Relaxed structures from a DFT study of V on Hf's site at the coherent twin boundary through the cations on (111) in HfN (Fm-3m)

They can include metastable forms and reference structures, such as a clean host or a free molecule. Learned potentials proposed many of the starting structures, and made any amorphous part.

A guest at one site (Hf125N126V, net moment 2 μB), relaxed in r2SCAN:
252
Lattice="9.6 0 0 -4.8 8.3139 0 0 0 36.7369" pbc="T T T"
V 1.6 0.924 1.236
Hf 1.6 6.466 1.232
Hf 4.773 0.923 1.252
Hf 8.027 0.923 1.252
Hf 0.014 3.672 1.252
Hf 3.186 3.672 1.252
Hf 6.4 3.695 1.253
Hf -1.613 6.49 1.252
Hf 4.813 6.49 1.252
N 0.014 1.839 2.537
N 3.186 1.839 2.537
N 6.4 1.837 2.526
N -1.591 4.624 2.526
N 1.6 4.621 2.541
N 4.791 4.624 2.526
N -3.2 7.406 2.537
N 0.002 7.389 2.541
N 3.198 7.389 2.541
Hf 0.014 0.008 3.819
Hf 3.186 0.008 3.819
Hf 6.4 0.001 3.84
Hf 1.6 2.755 3.819
Hf -0.001 5.542 3.84
Hf 3.201 5.542 3.84
Hf 4.836 2.792 3.856
Hf 7.964 2.792 3.856
Hf 6.4 5.501 3.856
N 1.6 0.924 5.171
N 4.785 0.919 5.164
N 8.015 0.919 5.164
N 0.012 3.684 5.164
N 3.188 3.684 5.164
N 6.4 3.695 5.198
N -1.603 6.482 5.164
N 1.6 6.466 5.17
N 4.803 6.482 5.164
Hf 0 1.847 6.468
Hf 3.2 1.847 6.468
Hf 6.4 1.855 6.455
Hf -1.606 4.615 6.455
Hf 1.6 4.626 6.471
Hf 4.806 4.615 6.455
Hf -3.2 7.391 6.468
Hf 0.006 7.386 6.471
Hf 3.194 7.386 6.471
N 0 0 7.72
N 3.2 0 7.72
N 6.4 0.005 7.723
N -1.601 2.772 7.725
N 1.6 2.772 7.72
N 4.801 2.772 7.725
N -3.2 5.542 7.725
N -0.004 5.54 7.723
N 3.204 5.54 7.723
Hf 1.6 0.924 9.115
Hf 4.8 0.924 9.114
Hf 8 0.924 9.114
Hf 0 3.695 9.114
Hf 3.2 3.695 9.114
Hf 6.4 3.695 9.119
Hf -1.6 6.466 9.114
Hf 1.6 6.466 9.116
Hf 4.8 6.466 9.114
N 3.201 -0.001 10.505
N 9.599 -0.001 10.505
N -1.599 2.771 10.506
N 1.6 2.773 10.505
N 4.799 2.771 10.506
N -3.2 5.544 10.506
N 0.001 5.543 10.506
N 3.199 5.543 10.506
N 1.6 8.313 10.506
Hf 0 1.847 11.768
Hf 3.2 1.847 11.768
Hf 6.4 1.847 11.767
Hf -1.6 4.619 11.767
Hf 1.6 4.619 11.771
Hf 4.8 4.619 11.767
Hf -3.2 7.391 11.768
Hf 0 7.39 11.771
Hf 3.2 7.39 11.771
N 1.6 0.924 13.059
N 4.801 0.925 13.06
N 7.999 0.925 13.06
N -0.002 3.695 13.06
N 3.202 3.695 13.06
N 6.4 3.695 13.059
N -1.601 6.465 13.06
N 1.6 6.466 13.06
N 4.801 6.465 13.06
Hf 0 0 14.39
Hf 3.2 0 14.39
Hf -1.6 2.771 14.391
Hf 1.6 2.771 14.39
Hf 4.8 2.771 14.391
Hf -3.2 5.543 14.391
Hf 0.001 5.543 14.391
Hf 3.199 5.543 14.391
Hf 1.6 8.313 14.391
N 0 1.847 15.699
N 3.2 1.847 15.699
N 6.4 1.847 15.698
N -1.6 4.619 15.698
N 1.6 4.618 15.699
N 4.8 4.619 15.698
N -3.2 7.39 15.699
N 0 7.39 15.699
N 3.2 7.39 15.699
Hf 1.6 0.924 16.996
Hf 4.801 0.924 16.996
Hf 7.999 0.924 16.996
Hf -0.001 3.695 16.996
Hf 3.201 3.695 16.996
Hf 6.4 3.695 16.995
Hf -1.6 6.466 16.996
Hf 1.6 6.466 16.996
Hf 4.8 6.466 16.996
N 0 0 18.305
N 3.2 0 18.305
N 6.4 -0.001 18.306
N -1.6 2.771 18.306
N 1.6 2.771 18.305
N 4.8 2.771 18.306
N -3.2 5.542 18.306
N 0 5.543 18.306
N 3.2 5.543 18.306
Hf 0.001 1.847 19.616
Hf 3.199 1.847 19.616
Hf 6.4 1.848 19.616
Hf -1.601 4.618 19.616
Hf 1.6 4.617 19.616
Hf 4.801 4.618 19.616
Hf -3.2 7.391 19.616
Hf -0.001 7.391 19.616
Hf 3.201 7.391 19.616
N 1.6 0.924 20.915
N 4.801 0.924 20.914
N 7.999 0.924 20.914
N 0 3.696 20.914
N 3.2 3.696 20.914
N 6.4 3.695 20.915
N -1.6 6.466 20.914
N 1.6 6.466 20.914
N 4.8 6.466 20.914
Hf 0 0 22.22
Hf 3.2 0 22.22
Hf 6.4 0.001 22.221
Hf -1.599 2.771 22.22
Hf 1.6 2.772 22.22
Hf 4.799 2.771 22.22
Hf -3.2 5.543 22.22
Hf 0 5.542 22.221
Hf 3.2 5.542 22.221
N 0 1.848 23.551
N 3.2 1.848 23.551
N 6.4 1.848 23.551
N -1.601 4.618 23.551
N 1.6 4.619 23.551
N 4.801 4.618 23.551
N -3.2 7.39 23.551
N 0 7.39 23.551
N 3.2 7.39 23.551
Hf 1.6 0.924 24.842
Hf 4.8 0.924 24.843
Hf 8 0.924 24.843
Hf 0 3.695 24.843
Hf 3.2 3.695 24.843
Hf 6.4 3.695 24.845
Hf -1.6 6.466 24.843
Hf 1.6 6.466 24.842
Hf 4.8 6.466 24.843
N 0 0 26.106
N 3.2 0 26.106
N -1.599 2.771 26.105
N 1.6 2.771 26.106
N 4.799 2.771 26.105
N -3.2 5.544 26.105
N 0.001 5.543 26.106
N 3.199 5.543 26.106
N 1.6 8.313 26.106
Hf 0 1.848 27.497
Hf 3.2 1.848 27.497
Hf 6.4 1.848 27.498
Hf -1.6 4.619 27.498
Hf 1.6 4.619 27.497
Hf 4.8 4.619 27.498
Hf -3.2 7.39 27.497
Hf 0 7.39 27.497
Hf 3.2 7.39 27.497
N 3.201 0 28.89
N 6.4 0.003 28.891
N 9.599 0 28.89
N 1.6 2.772 28.89
N 4.803 2.773 28.886
N 7.997 2.773 28.886
N -0.002 5.541 28.891
N 3.202 5.541 28.891
N 6.4 5.54 28.886
Hf 1.6 0.924 30.149
Hf 4.798 0.929 30.146
Hf 8.002 0.929 30.146
Hf -0.004 3.691 30.146
Hf 3.204 3.691 30.146
Hf -1.606 6.465 30.146
Hf 1.6 6.466 30.133
Hf 4.806 6.465 30.146
Hf 6.4 3.695 30.161
N 0 1.848 31.445
N 3.2 1.848 31.445
N 6.4 1.837 31.438
N -1.591 4.624 31.438
N 1.6 4.626 31.44
N 4.791 4.624 31.438
N -3.2 7.39 31.445
N 0.006 7.387 31.44
N 3.194 7.387 31.44
Hf 0.002 0.001 32.775
Hf 3.198 0.001 32.775
Hf 6.4 0.009 32.782
Hf 1.6 2.769 32.775
Hf 4.805 2.774 32.77
Hf 7.995 2.774 32.77
Hf -0.007 5.538 32.782
Hf 3.207 5.538 32.782
Hf 6.4 5.536 32.77
N 1.6 6.466 34.049
N 1.6 0.924 34.083
N 4.787 0.925 34.084
N 8.013 0.925 34.084
N 0.005 3.683 34.084
N 3.195 3.683 34.084
N 6.4 3.695 34.087
N -1.608 6.477 34.084
N 4.808 6.477 34.084
Hf 0.01 1.842 35.39
Hf 3.19 1.842 35.39
Hf 6.4 1.841 35.37
Hf -1.594 4.622 35.37
Hf 1.6 4.646 35.355
Hf 4.794 4.622 35.37
Hf -3.2 7.401 35.39
Hf 0.023 7.377 35.355
Hf 3.177 7.377 35.355
N 0.009 0.005 36.683
N 3.191 0.005 36.683
N 6.4 0.01 36.688
N -1.601 2.772 36.68
N 1.6 2.76 36.683
N 4.801 2.772 36.68
N -3.2 5.541 36.68
N -0.009 5.537 36.688
N 3.209 5.537 36.688
